Relaxed structures from a DFT study of Cu(hfac)(cod) adsorbed on Al-terminated θ-CuAl2(001) precovered with 3.8 CH3 per nm²

They can include metastable forms and reference structures, such as a clean host or a free molecule. Learned potentials proposed many of the starting structures, and made any amorphous part.

A slab (Al80C20Cu31F6H34O2), relaxed in rev-vdW-DF2 with the first 60 atoms held:
173
Lattice="13.5152 0 0 0 13.5152 0 0 0 30" pbc="T T F"
Al 2.275 0.068 6
Al 5.474 0.428 6
Al 13.447 2.275 6
Al 3.131 2.635 6
Al 7.681 2.771 6
Al 10.88 3.131 6
Al 5.338 4.978 6
Al 8.537 5.338 6
Al 13.087 5.474 6
Al 2.771 5.834 6
Al 10.744 7.681 6
Al 0.428 8.041 6
Al 4.978 8.177 6
Al 8.177 8.537 6
Al 2.635 10.384 6
Al 5.834 10.744 6
Al 10.384 10.88 6
Al 0.068 11.24 6
Al 8.041 13.087 6
Al 11.24 13.447 6
Cu 0 0 7.218
Cu 9.461 1.352 7.218
Cu 5.406 2.703 7.218
Cu 1.352 4.055 7.218
Cu 10.812 5.406 7.218
Cu 6.758 6.758 7.218
Cu 2.703 8.109 7.218
Cu 12.164 9.461 7.218
Cu 8.109 10.812 7.218
Cu 4.055 12.164 7.218
Al 3.987 0.924 8.435
Al 7.186 1.284 8.435
Al 11.736 1.419 8.435
Al 1.419 1.779 8.435
Al 9.393 3.627 8.435
Al 12.591 3.987 8.435
Al 3.627 4.122 8.435
Al 6.826 4.482 8.435
Al 1.284 6.33 8.435
Al 4.482 6.69 8.435
Al 9.033 6.826 8.435
Al 12.232 7.186 8.435
Al 6.69 9.033 8.435
Al 9.889 9.393 8.435
Al 0.924 9.529 8.435
Al 4.122 9.889 8.435
Al 12.096 11.736 8.435
Al 1.779 12.096 8.435
Al 6.33 12.232 8.435
Al 9.529 12.591 8.435
Cu 0 0 9.653
Cu 9.461 1.352 9.653
Cu 5.406 2.703 9.653
Cu 1.352 4.055 9.653
Cu 10.812 5.406 9.653
Cu 6.758 6.758 9.653
Cu 2.703 8.109 9.653
Cu 12.164 9.461 9.653
Cu 8.109 10.812 9.653
Cu 4.055 12.164 9.653
Al 5.467 0.405 10.802
Al 3.086 2.563 10.752
Al 7.692 2.759 10.848
Al 10.939 3.097 10.757
Al 5.285 4.99 10.79
Al 8.546 5.327 10.841
Al 13.12 5.508 10.788
Al 10.748 7.701 10.791
Al 0.437 8.081 10.836
Al 4.984 8.238 10.785
Al 8.215 8.541 10.771
Al 8.005 13.086 10.758
Al 2.247 -0.001 10.858
Al 13.488 2.246 10.884
Al 2.71 5.851 10.896
Al 2.597 10.392 10.874
Al 5.848 10.815 10.91
Al 10.381 10.86 10.871
Al 0.108 11.234 10.86
Al 11.265 13.472 10.886
Cu 9.469 1.352 12.113
Cu 5.443 2.69 12.114
Cu 1.331 4.051 12.131
Cu 10.8 5.409 12.104
Cu 6.792 6.743 12.106
Cu 12.159 9.448 12.146
Cu 0.016 0.04 12.213
Cu 2.65 8.096 12.177
Cu 8.106 10.795 12.151
Cu 4.047 12.168 12.166
Al 7.104 0.995 12.995
Al 3.826 1.077 12.978
Al 12.464 3.778 12.978
Al 3.661 4.134 13.029
Al 12.385 7.036 12.98
Al 9.143 7.108 12.987
Al 4.185 9.833 13.045
Al 12.024 11.754 13.016
Al 9.505 12.596 13.033
Al 9.424 3.606 13.108
Al 6.913 4.458 13.082
Al 4.518 6.647 13.052
Al 6.679 8.995 13.059
Al 1.481 6.157 13.548
Al 0.708 8.949 13.499
Al 1.976 12.703 13.518
Al 11.581 1.193 13.568
Al 1.194 1.973 13.562
Al 9.978 9.673 13.564
Al 6.246 11.957 13.562
C 11.339 0.859 15.534
C 1.045 2.245 15.543
C 1.788 5.961 15.518
C 0.644 9.312 15.454
C 2.027 12.343 15.474
C 10.073 9.886 15.553
C 6.183 11.788 15.552
H 0.148 10.265 15.683
H 2.539 11.4 15.711
H 10.283 0.639 15.764
H 0.429 3.116 15.812
H 2.332 5.04 15.777
H 11.946 0.01 15.887
H 2.061 2.411 15.938
H 2.36 6.816 15.914
H 0.048 8.503 15.906
H 1.636 9.309 15.928
H 5.808 10.819 15.916
H 10.424 10.878 15.876
H 1.029 12.325 15.935
H 2.599 13.164 15.934
H 0.629 1.36 16.045
H 0.815 5.937 16.037
H 10.763 9.132 15.965
H 9.077 9.717 15.994
H 7.197 11.94 15.961
H 5.534 12.583 15.955
H 11.633 1.749 16.111
F 11.268 6.509 16.219
F 6.938 8.126 16.221
F 11.332 4.327 16.321
F 5.405 6.582 16.45
H 8.971 6.973 16.428
C 11.1 5.45 17.049
C 6.379 7.261 17.105
C 8.709 6.268 17.212
C 9.694 5.389 17.685
C 7.398 6.275 17.715
F 12.052 5.524 18.002
F 5.789 7.995 18.072
O 9.6 4.507 18.587
O 6.901 5.561 18.632
Cu 7.956 4.25 19.63
H 6.072 2.729 20.142
H 8.263 1.85 20.256
C 6.755 3.221 20.847
C 8.052 2.7 20.914
H 9.786 6.17 20.98
H 10.68 4.019 21.168
H 5.33 4.735 21.268
H 7.582 6.798 21.485
C 9.188 5.462 21.563
C 6.05 4.12 21.835
C 9.907 4.189 21.935
C 7.932 5.836 21.874
C 9.047 2.908 22.045
H 9.736 2.051 22.056
H 5.438 3.495 22.513
C 6.941 5.052 22.688
H 10.456 4.334 22.884
H 8.52 2.88 23.009
H 6.277 5.756 23.213
H 7.453 4.476 23.47

A slab (Al80C7Cu30H21), relaxed in rev-vdW-DF2 with the first 60 atoms held:
138
Lattice="13.5152 0 0 0 13.5152 0 0 0 27.5" pbc="T T F"
Al 2.275 0.068 6
Al 5.474 0.428 6
Al 13.447 2.275 6
Al 3.131 2.635 6
Al 7.681 2.771 6
Al 10.88 3.131 6
Al 5.338 4.978 6
Al 8.537 5.338 6
Al 13.087 5.474 6
Al 2.771 5.834 6
Al 10.744 7.681 6
Al 0.428 8.041 6
Al 4.978 8.177 6
Al 8.177 8.537 6
Al 2.635 10.384 6
Al 5.834 10.744 6
Al 10.384 10.88 6
Al 0.068 11.24 6
Al 8.041 13.087 6
Al 11.24 13.447 6
Cu 0 0 7.218
Cu 9.461 1.352 7.218
Cu 5.406 2.703 7.218
Cu 1.352 4.055 7.218
Cu 10.812 5.406 7.218
Cu 6.758 6.758 7.218
Cu 2.703 8.109 7.218
Cu 12.164 9.461 7.218
Cu 8.109 10.812 7.218
Cu 4.055 12.164 7.218
Al 3.987 0.924 8.435
Al 7.186 1.284 8.435
Al 11.736 1.419 8.435
Al 1.419 1.779 8.435
Al 9.393 3.627 8.435
Al 12.591 3.987 8.435
Al 3.627 4.122 8.435
Al 6.826 4.482 8.435
Al 1.284 6.33 8.435
Al 4.482 6.69 8.435
Al 9.033 6.826 8.435
Al 12.232 7.186 8.435
Al 6.69 9.033 8.435
Al 9.889 9.393 8.435
Al 0.924 9.529 8.435
Al 4.122 9.889 8.435
Al 12.096 11.736 8.435
Al 1.779 12.096 8.435
Al 6.33 12.232 8.435
Al 9.529 12.591 8.435
Cu 0 0 9.653
Cu 9.461 1.352 9.653
Cu 5.406 2.703 9.653
Cu 1.352 4.055 9.653
Cu 10.812 5.406 9.653
Cu 6.758 6.758 9.653
Cu 2.703 8.109 9.653
Cu 12.164 9.461 9.653
Cu 8.109 10.812 9.653
Cu 4.055 12.164 9.653
Al 13.362 2.281 10.731
Al 3.122 2.579 10.775
Al 7.692 2.731 10.826
Al 5.346 4.969 10.818
Al 8.554 5.297 10.796
Al 13.077 5.503 10.811
Al 2.813 5.833 10.786
Al 10.73 7.693 10.767
Al 0.428 8.082 10.839
Al 4.994 8.234 10.776
Al 8.221 8.535 10.762
Al 0.112 11.218 10.841
Al 2.266 0.003 10.855
Al 5.524 0.415 10.853
Al 10.82 3.129 10.866
Al 2.6 10.401 10.856
Al 5.856 10.816 10.863
Al 10.377 10.862 10.879
Al 8.014 13.114 10.864
Al 11.247 13.483 10.889
Cu 5.458 2.711 12.121
Cu 1.349 4.059 12.086
Cu 10.787 5.361 12.119
Cu 6.787 6.737 12.099
Cu 2.658 8.109 12.135
Cu 12.158 9.451 12.142
Cu 0.011 13.506 12.134
Cu 9.477 1.384 12.191
Cu 8.113 10.81 12.151
Cu 4.069 12.169 12.182
Al 3.94 1.04 13.02
Al 1.382 1.848 13.048
Al 12.545 3.71 12.957
Al 7.09 4.484 12.975
Al 1.19 6.279 13.024
Al 9.138 7.068 12.989
Al 4.182 9.781 13.02
Al 12.053 11.739 13.016
Al 9.577 12.585 13.039
Al 3.641 4.162 13.066
Al 4.488 6.651 13.066
Al 12.161 7.129 13.066
Al 6.723 8.946 13.059
Al 7.392 1.834 13.47
Al 0.701 8.965 13.496
Al 9.979 9.645 13.547
Al 6.165 11.631 13.526
Al 1.962 12.683 13.507
Al 11.693 1.135 13.562
Al 9.691 3.6 13.557
C 7.131 1.533 15.417
C 11.716 0.784 15.536
C 9.964 3.814 15.53
C 0.842 9.226 15.46
C 10.061 9.849 15.536
C 6.295 11.82 15.502
C 1.862 12.427 15.475
H 6.168 1.06 15.651
H 10.998 4.086 15.79
H 1.806 9.651 15.771
H 2.689 11.802 15.846
H 0.915 11.984 15.811
H 7.253 12.248 15.829
H 12.388 13.462 15.781
H 10.715 0.541 15.925
H 7.933 0.932 15.871
H 7.142 2.527 15.893
H 9.303 4.628 15.872
H 0.745 8.232 15.924
H 0.035 9.862 15.855
H 6.214 10.808 15.93
H 10.423 10.831 15.875
H 5.479 12.429 15.918
H 1.954 13.421 15.939
H 10.724 9.075 15.957
H 9.055 9.692 15.961
H 12.078 1.676 16.071
H 9.697 2.905 16.089
